crystal & system & functional & relative electronic energy of the septet state (quintet = 0) [eV] \\
\hline
gaseous Mn(EtCp)(OH)⁻ & quintet, anion of: (ethylcyclopentadienyl)(hydroxo)manganese & r2SCAN-D4//ωB97X-D3(BJ) & 0.16 \\